DFT results

PET-OMAD-S (machine-learned potential) run on Hg2MgTe3 [Imm2] finished: formation energy = -0.4 eV/atom
r2SCAN run on C2TaTi3 [P6_3/mmc] finished: formation energy = -0.7 eV/atom
PET-OMat-S (machine-learned potential) run on AlCo2Ti2 [Immm] finished: formation energy = -0.4 eV/atom
PET-MAD-S 1.6 (machine-learned potential) run on YZn2Zr [Amm2] finished: formation energy = -0.3 eV/atom
LDA run on Ba2CaSe4Sr [Cmmm] finished: formation energy = -2.0 eV/atom
OFR2 run on Pb4Se5Sr [Immm] (remark: doubtful: it includes the strain energy of another functional's geometry) finished: formation energy = -0.9 eV/atom
r2SCAN+SOC run on Cu2IrMg [P4/mmm] finished: formation energy = -0.1 eV/atom
r2SCAN run on BiInS4Zn [Imma] finished: formation energy = -0.7 eV/atom